Computed values

Q: What does optB86b-vdW give for MnBr2 (No. 12)?
A: The largest atomic spin magnetic moment is 4.364 μB.
When MnBr2 (trigonal, P-3m1) is measured, the ordered moment is 5 μB (for Mn, 1.35 K).

Q: What does r²SCAN give for Cu2ZnO4 (No. 227)?
A: The largest atomic spin magnetic moment is 0.952 μB and the total energy with respect to the I41/a structure is -78.65 meV per atom.

Q: What does LDA+U give for CrAsSe (No. 29) (moments aligned in the same direction)?
A: The largest atomic spin magnetic moment is 3.003 μB.

Task: estimate the rMS-RPBEl result for Cs2FeBrF6 (I4/mmm).
Answer: largest atomic spin magnetic moment 2.761 μB